DFT results

Formula, System, Method, Remark, "Cl 2p3/2 BE shift (after adding the work function of the surface without adsorbates, reference: Cl attached to W in WOCl4 vapor) [eV]", "Cl 2p3/2 BE shift, initial-state part (adsorbate-free surface WF added, reference: Cl bonded to W in gas-phase WOCl4) [eV]", "Cl 2p3/2 BE shift due to final-state effects, referenced to Cl bound to W in WOCl4 vapor (WF of the adsorbate-free surface added to the BE) [eV]"
clean Ir(111), "Cl atom (bonded to W, and to Ir of the surface; Cl-W 2.55 Å, Cl-surface Ir 2.40 Å; one of 2 alike) of intact adsorbed WOCl4, surface concentration Γ = 0.98 nm⁻²", r2SCAN ΔSCF on r2SCAN+rVV10 geometries, "not checked against measurements; partly dissociated, with a bond stretched by over 18%; at best metastable, as a reacted form is lower", -2.27, 0.34, -2.61